CrB-type CaSi (space group Cmcm), +1.6% biaxial strain in the (001) plane, other dimensions held
functional: DFT (PBEsol)
min. optical phonon freq. at Γ (imag. as negative): 141.0 1/cm
total EPC strength λ: 0.274
electronic mean free path ℓ at 300 K: 8.128 nm